First-principles data

* orthorhombic CuAgAs2S2 in Pmn21, (100) surface plane, 5.8 Å film: LDA electron affinity 4.19 eV
* hexagonal ordered Mg0.5Zn0.5Se in P63mc, (10-10) surface plane, 10.8 Å film: LDA electron affinity 4.77 eV
* ordered MoS1.5Te0.25Se0.25, two-dimensional crystal: WC (remark: doubtful) electron affinity 4.36 eV
* β-HgS, (110) surface plane, 16.6 Å film: GGA-PBEsol electron affinity 5.26 eV
* orthorhombic BN in Fmm2, two-dimensional crystal, 2 layers: revPBE electron affinity 1.44 eV [expt.: BN (cubic, F-43m): electron affinity = -0.3 eV]
* alpha-cristobalite SiO2, (001) surface plane, 5.2 Å film: r²SCAN+D3(BJ) electron affinity 4.40 eV [expt.: SiO2 (amorphous): electron affinity = 0.9 eV (300 K, approximate)]
* rhombohedral ordered Cs0.5Na0.5F in R-3m, (11-20) surface plane, 9.5 Å film: HSEsol electron affinity 0.91 eV
* tetragonal TaLaO4 in I-4m2, (100) surface plane, 8.0 Å film: r²SCAN electron affinity 2.19 eV
* orthorhombic ZrGeTe4 in Cmc21, two-dimensional crystal, 1 layer: LDA electron affinity 4.30 eV
* rhombohedral GaS in R-3m, two-dimensional crystal, 1 layer: rev-vdW-DF2 electron affinity 4.03 eV
* wurtzite GaP in P63mc, (11-20) surface plane, 11.5 Å film: HSE06@PBE electron affinity 3.64 eV [expt.: GaP (zincblende, F-43m): electron affinity = 3.8 eV (298 K)]
* Al2GaSb3, (11-20)-oriented film, about 9 Å thick ({110} on the underlying cubic axes), with Bi for the outermost Sb: HSE06@PBE electron affinity 3.59 eV
* tetragonal AgLiCl2 in P4/mmm, (110) surface plane, 5.3 Å film: RPBE electron affinity 3.39 eV
* tetragonal Na2BrF in P4/mmm, (110) surface plane, 11.2 Å film: rSCAN electron affinity 1.76 eV
* rhombohedral ordered Sn0.5Ge0.5 in R-3m, (0001) surface plane, 7.1 Å film, hydrogen-capped: GGA-PBEsol electron affinity 4.46 eV
* tetragonal ordered PbS0.5Se0.5 in P4/mmm, (110) surface plane, 9.2 Å film: HSE06@PBE electron affinity 3.52 eV
* trigonal Sn3Se2Te in P-3m1, (11-20) surface plane, 4.4 Å film: GGA-PBE electron affinity 3.62 eV
* PtS2 in P-3m1, sheet, 3 layers: r²SCAN electron affinity 4.95 eV
* tetragonal GaAgS2, (110) surface plane, 6.1 Å film: GGA-PBE electron affinity 4.12 eV
* monoclinic ordered PbSe0.75Te0.25 in C2/m, (100) surface plane, 21.4 Å film: GGA-PBEsol electron affinity 4.65 eV
* monoclinic ordered In0.75Ga0.25N in Cm, (010) surface plane, 6.9 Å film: GGA-PBEsol electron affinity 4.78 eV
* monoclinic BiSb3Te6 in Cm, two-dimensional crystal, 2 layers: PBE+D3(BJ) electron affinity 4.17 eV
* Cd2ZnCl6 in C2/m, sheet, 1 layer: PBE+D3(BJ) electron affinity 3.86 eV
* tetragonal In5N2P2As in I-4m2, (100) surface plane, 5.9 Å film: GGA-PBEsol electron affinity 4.69 eV